Simulation summary

Compound; Space group; Case; Method; Remark; Result
NiMoTi2; Cmmm, No. 65; -; LDA; -; average DOS within approximately ±0.4 eV of the Fermi level 0.899 states/eV per atom
WTaHf2S4Se4; C2/m, No. 12; -; vdW-DF; -; average DOS within approximately ±0.4 eV of the Fermi level 0.469 states/eV per atom
AgMgF4; P2_1/c, No. 14; -; MS1; -; average DOS within approximately ±0.4 eV of the Fermi level 0.301 states/eV per atom
Sn3Co6V2Ti; Immm, No. 71; under 4 GPa; r2SCAN+rVV10; -; "average DOS within approximately ±0.4 eV of the Fermi level 0.409 states/eV per atom; spin polarization around the Fermi energy 96.99 %; largest local magnetic moment (spin contribution) 1.210 μ_B"
Pt4SrO8; R-3m, No. 166; cell parameters taken from SrNi4O8; PBEsol; -; average DOS within approximately ±0.4 eV of the Fermi level 0.565 states/eV per atom
BaPt2Au3; Cmmm; -; PBEsol; -; "average DOS within approximately ±0.4 eV of the Fermi level 0.361 states/eV per atom; Hill shear modulus 52.43 GPa; VRH-averaged elastic modulus E 138.9 GPa; maximum zone-centre vibrational frequency of the computational cell 189.8 cm-1; energy relative to the composition-weighted average of BaPt5 and BaAu5 in their P6/mmm forms -36.43 meV/atom; isotropic Poisson ratio (VRH) 0.324"
BaSi3In; Fmm2; -; r2SCAN-L; -; average DOS within approximately ±0.4 eV of the Fermi level 0.337 states/eV per atom
ZnAuSrSi2; F222, No. 22; -; LDA; -; average DOS within approximately ±0.4 eV of the Fermi level 0.240 states/eV per atom
La3SbBiAs; C2/c; at 0.5 GPa; LDA; -; average DOS within approximately ±0.4 eV of the Fermi level 0.208 states/eV per atom
Ba4MnZn3Ge4; I-42m; -; LDA; -; "average DOS within approximately ±0.4 eV of the Fermi level 0.357 states/eV per atom; spin polarization around the Fermi energy -2.70 %; largest local magnetic moment (spin contribution) 3.581 μ_B"
Cd3ZnRu2Ti6; I4mm, No. 107; -; r2SCAN; -; "average DOS within approximately ±0.4 eV of the Fermi level 0.801 states/eV per atom; Hill shear modulus 53.45 GPa; VRH-averaged elastic modulus E 141.4 GPa; maximum zone-centre vibrational frequency of the computational cell 292.6 cm-1; energy relative to the composition-weighted average of Ti3RuZn2 and Ti3RuCd2 in their P4/mmm forms 34.25 meV/atom; isotropic Poisson ratio (VRH) 0.323"
NiCu2Co; C2/m, No. 12; -; r2SCAN; -; "average DOS within approximately ±0.4 eV of the Fermi level 0.730 states/eV per atom; spin polarization around the Fermi energy -49.17 %; maximum zone-centre vibrational frequency of the computational cell 289.1 cm-1; largest local magnetic moment (spin contribution) 1.937 μ_B; energy relative to the composition-weighted average of CoNi3 and CoCu3 in their R-3m forms 33.02 meV/atom"
In8PdNi3; Pm-3m, No. 221; -; MS-PBEl; doubtful; average DOS within approximately ±0.4 eV of the Fermi level 0.393 states/eV per atom
Ag5Au; Pmmm; -; LDA; -; average DOS within approximately ±0.4 eV of the Fermi level 0.263 states/eV per atom
PdCoNb4Ti6; I4/mmm, No. 139; (110) in-plane biaxial strain of +0.5%; HSE06; -; "average DOS within approximately ±0.4 eV of the Fermi level 1.019 states/eV per atom; strain energy Es -0.161 meV/atom; ⟨σ∥⟩ (tension positive) -0.545 GPa"
AgBaO2; P4/mmm, No. 123; -; PBEsol; -; average DOS within approximately ±0.4 eV of the Fermi level 0.222 states/eV per atom
RhY; P2_1/m, No. 11; -; N12; -; average DOS within approximately ±0.4 eV of the Fermi level 0.525 states/eV per atom
HfScLuC2; Imm2, No. 44; -; r2SCAN+SOC; -; "average DOS within approximately ±0.4 eV of the Fermi level 0.354 states/eV per atom; energy relative to the composition-weighted average of Sc2HfC2 and Lu2HfC2 in their Immm forms 9.111 meV/atom"
In3GaBNP4; Cm; -; LDA; -; average DOS within approximately ±0.4 eV of the Fermi level 0.049 states/eV per atom
Sn3Se4Te2; C2/m, No. 12; -; LDA; -; average DOS within approximately ±0.4 eV of the Fermi level 0.420 states/eV per atom
HfZr2C2; C2/m; -; r2SCAN; -; average DOS within approximately ±0.4 eV of the Fermi level 0.411 states/eV per atom
InTe; Fm-3m, No. 225; -; PBEsol; -; average DOS within approximately ±0.4 eV of the Fermi level 0.406 states/eV per atom
HgPtHf; P2_1/m, No. 11; -; r2SCAN; -; "average DOS within approximately ±0.4 eV of the Fermi level 0.418 states/eV per atom; maximum zone-centre vibrational frequency of the computational cell 151.5 cm-1"
Ti2AgCu; P4mm; -; rev-vdW-DF2; -; average DOS within approximately ±0.4 eV of the Fermi level 0.640 states/eV per atom